ZrWCoSi2 [I-4m2], +3% biaxial strain in the (110) plane by BEEF-vdW => calculated Eg 0.00 eV
trigonal In2B6N5P3 [No. 156] by r2SCAN => calculated Eg 0.00 eV
monoclinic Cs4AuHCl2 [No. 10], uniaxial strain ε = +0.5% along [010] by DD-RSH-CAM => calculated Eg 4.92 eV
trigonal BiTeF [No. 156], uniaxial strain ε = +0.8% along [11-20] by r2SCAN0 => calculated Eg 2.39 eV
Hf2ZrCuN [P4/mmm], on the lattice of Hf2ZrAgN by LDA => calculated Eg 0.00 eV
monoclinic In2GaAlP3Sb [No. 8], ε_biax = +2% in the (001) plane, all other strains zero by LDA (remark: doubtful: the gap is so narrow that the bands may be crossed or inverted) => calculated Eg 0.12 eV
CsNaO [P4/nmm] by DD-RSH-CAM => calculated Eg 3.57 eV
cubic Mg4LaY [No. 216] by HSE06 => calculated Eg 0.00 eV
BeTa [Cmcm], on the lattice of BeZr by v2-sregTM => calculated Eg 0.00 eV
triclinic CdHgIn2F10 [No. 2], at the lattice parameters of ZnHgIn2F10 by HSE06 => calculated Eg 4.21 eV
monoclinic Sr2ZrTiO6 [No. 12] by AM05 => calculated Eg 2.57 eV
L10 IrMn, uniaxial strain ε = +0.75% along [001] by vdW-DF-C09 => calculated Eg 0.00 eV
W4AuSnC2 [P-6m2] by r2SCAN => calculated Eg 0.00 eV
monoclinic SnZr3SeTe7 [No. 6] by r2SCAN+D3(BJ) => calculated Eg 0.00 eV
rhombohedral Al6WO12 [No. 148], at a pressure of 6 GPa by DSH => calculated Eg 5.85 eV
Mg2CdBN3 [P63/mmc], on the lattice of Mg2ZnBN3 by HSE06 => calculated Eg 0.48 eV
monoclinic YScIn2N4 [No. 10], +1.2% biaxial strain parallel to (001) by HSE06 => calculated Eg 2.66 eV
rhombohedral LiFe2IO6 [No. 146] by HISS => calculated Eg 3.87 eV
tetragonal Hf2GaSb3 [No. 115] by SCAN => calculated Eg 0.00 eV
cubic Hf3InN [No. 221] by SCAN => calculated Eg 0.00 eV
orthorhombic TaHfSi [No. 69], at the lattice parameters of TaNbSi by HISS => calculated Eg 0.00 eV
Ruddlesden-Popper barium orthostannate [No. 139], uniaxial strain ε = +2% along [110] by TASK => calculated Eg 4.17 eV
rhombohedral scandium oxide (Sc2O3) [No. 148] by DD-r2SCANH => calculated Eg 6.98 eV; vs lab value: Sc2O3 (cubic, Ia-3): band gap = 6.0 eV
monoclinic Au2Ga2Se3S [No. 6], at the lattice parameters of Au2Al2Se3S by LDA => calculated Eg 1.20 eV